Calculated properties

When MoTaBa2N5 (Cmc21) is calculated with r2SCAN meta-GGA, the formation energy per atom is -1.01 eV atom⁻¹. We ran r2SCAN meta-GGA on YbMn2As2 (P-3m1) and found that its average atomic basin volume of ytterbium from Bader analysis is 16.5 Å^3, its average atomic basin volume of manganese from Bader analysis is 14.5 Å^3 and its average atomic basin volume of arsenic from Bader analysis is 29.0 Å^3. We ran r²SCAN shifted to the HSE06 gap on Ga8PtO8 (Fm-3m) and found that its n(0) is 2.31, its electronic part of the relative permittivity (εel) is 5.34, its refractive index n (λ = 589 nm) is 2.43, its Abbe coefficient is 13, its energy at which direct absorption first reaches 1 per micrometre is 2.91 eV and its computed energy difference ΔE (absorption onset minus band gap) is 0.02 eV. When Sc2(SeO3)3·3H2O (R3c) is calculated with HSE06 hybrid DFT, the computed smallest valence-to-conduction band separation at the same k-point is 6.31 eV and the computed electronic band gap Eg with SOC included is 6.30 eV. When SrEuH2Br2 (P4mm) is calculated with r²SCAN shifted to the HSE06 gap, the energy at which direct absorption first reaches 1 per micrometre is 3.01 eV, the computed energy difference ΔE (absorption onset minus band gap) is 0.22 eV, the energy at which direct absorption first reaches 10 per micrometre is 3.47 eV, the direct optical absorption coefficient α at λ = 589 nm is 0.00 per μm and the theoretical maximum power conversion efficiency of a 0.5 μm thick solar cell from direct absorption is 4.4 %. We ran r2SCAN meta-GGA on Mo6SrSe8 (R-3) and found that its atomic volume is 21.8 Å³ per atom. When NiTbGe (Pnma) is calculated with r2SCAN meta-GGA, the imaginary part of the dielectric constant due to interband transitions at 3 eV is 12 and the imaginary part of the dielectric constant due to interband transitions at 5 eV is 9.2. We ran r2SCAN meta-GGA on Nb4C2PS (P-6m2) and found that its imaginary part of the dielectric constant due to interband transitions at 0.5 eV is 45, its imaginary part of the dielectric constant due to interband transitions at 0.75 eV is 61, its imaginary part of the dielectric constant due to interband transitions at 1 eV is 64, its imaginary part of the dielectric constant due to interband transitions at 1.25 eV is 39, its imaginary part of the dielectric constant due to interband transitions at 1.5 eV is 23 and its imaginary part of the dielectric constant due to interband transitions at 2 eV is 13. We ran r2SCAN meta-GGA on EuLiP3O9 (P-1) and found that its electron band mass is 0.53 m_e. When Mn2Ba2S5 (C2/m) is calculated with r²SCAN shifted to the HSE06 gap, the refractive index along the b axis at 589 nm is 2.52, the 589 nm refractive index for polarization 14° off the c-axis is 2.66 and the refractive index at 589 nm for light polarized at 10° to a is 2.78. When Cu5Si (Cm) is calculated with r2SCAN meta-GGA, the first-neighbor distance r(Cu–Si) is 2.47 Å and the Cu–Cu nearest-neighbor distance is 2.51 Å. We ran r2SCAN meta-GGA on FePS (Pmn21) and found that its average atomic basin volume of iron from Bader analysis is 9.4 Å^3, its average atomic basin volume of phosphorus from Bader analysis is 14.8 Å^3 and its average atomic basin volume of sulfur from Bader analysis is 16.2 Å^3. When Ca2Ru2Rh3B4 (Fmmm) is calculated with r2SCAN meta-GGA, the elastic tensor component C44 is 62.4 GPa, the elastic tensor component C55 is 75.6 GPa and the elastic tensor component C66 is 61.7 GPa. We ran r2SCAN meta-GGA on InRh6Sc5 (Immm) and found that its first-neighbor distance r(Sc–Rh) is 2.74 Å and its first-neighbor distance r(Rh–In) is 2.81 Å. We ran r2SCAN meta-GGA on RhNi7Co4 (P-1) and found that its cobalt 3d density of states at the Fermi energy per eV per cobalt atom is 0.79, its nickel 3d density of states at the Fermi energy per eV per nickel atom is 0.78 and its rhodium 4d density of states at the Fermi energy per eV per rhodium atom is 0.80. When PdIr2Rh9 (P4/mmm) is calculated with r2SCAN meta-GGA, the reflection dip wavelength λ_dip is 390 nm and the reflectivity at the dip wavelength is 74 %. When Mg2Sb (P4/nmm) is calculated with r2SCAN meta-GGA, the resistivity × MFP, worst axis is 24.7 ×10⁻¹⁶ Ω m². When ZnNiTi2 (P4mm) is calculated with r2SCAN meta-GGA, the plasma frequency is 4.06 eV, the rms electron group velocity at EF is 3.69 ×10⁵ m/s, the ρ0 × λ is 11.7 ×10⁻¹⁶ Ω m², the lowest plasma frequency ωp is 3.10 eV, the largest principal plasma frequency is 4.47 eV and the ρ0λ along the best axis is 9.70 ×10⁻¹⁶ Ω m². When RbCdAs (P63/mmc) is calculated with r²SCAN+rVV10, the computed Eg is 0.18 eV. We ran r²SCAN+rVV10 shifted to the HSE06 gap on KRbS (Pnma) and found that its refractive index along the a axis at 589 nm is 1.91, its refractive index along the b axis at 589 nm is 1.90 and its real part of the refractive index for E ∥ c at 589 nm is 1.92. When Ag4IBr2Cl (I-42m) is calculated with HSE06 hybrid DFT, the computed smallest valence-to-conduction band separation at the same k-point is 2.45 eV, the computed electronic band gap Eg with SOC included is 2.33 eV and the computed minimum vertical band gap in the presence of SOC is 2.33 eV. When Pt2In2O7 (Fd-3m) is calculated with r2SCAN meta-GGA, the first-neighbor distance r(Pt–O) is 1.99 Å and the first-neighbor distance r(In–O) is 2.16 Å. When Y6Sb2Te3Se (C2/m) is calculated with r²SCAN+rVV10, the optical absorption per unit volume of a small spherical particle in water between 400 and 700 nm is 14 μm²/μm³ and the optical absorption per unit volume of a small spherical particle in water between 700 and 1350 nm is 18 μm²/μm³. When Y6MgZn5 (Immm) is calculated with r2SCAN meta-GGA, the average atomic basin volume of yttrium from Bader analysis is 18.4 Å^3, the average atomic basin volume of magnesium from Bader analysis is 17.6 Å^3 and the average atomic basin volume of zinc from Bader analysis is 30.4 Å^3. When Pt3PdSi2 (Pmc21) is calculated with r2SCAN meta-GGA, the formation energy per atom is -0.70 eV atom⁻¹. We ran r²SCAN+rVV10 on TcKH2F8 (P-1) and found that its first-neighbor distance r(H–F) is 0.96 Å, its first-neighbor distance r(Tc–F) is 1.84 Å and its first-neighbor distance r(K–F) is 2.67 Å. When Au3Al (C2/m) is calculated with r2SCAN meta-GGA, the elastic tensor component C46 is -5.7 GPa. We ran r²SCAN+rVV10 on C20H28MgNa2O26 (C2/m) and found that its Pugh's ratio B/G is 3.12, its longitudinal acoustic velocity is 4.33 km/s, its transverse sound velocity is 2.05 km/s, its vm is 2.31 km/s, its Debye temp. is 328 K and its minimum lattice thermal conductivity κ_min is 1.1 W m-1 K-1. We ran r²SCAN+U on Ce3CmZr4O14 (R-3m) and found that its cerium site moment is 0.94 μB and its local magnetic moment on Cm is 6.37 μB. We ran r2SCAN meta-GGA on Nb3VRu4 (P4/mmm) and found that its density of states at the Fermi energy is 0.87 per eV per atom. We ran r2SCAN meta-GGA on IrRh2O6 (P42/mnm) and found that its incompressibility is 275 GPa. We ran r²SCAN+rVV10 on RuCoS2 (P-4m2) and found that its imaginary part of the dielectric constant due to interband transitions at 3 eV is 13 and its imaginary part of the dielectric constant due to interband transitions at 5 eV is 2.0.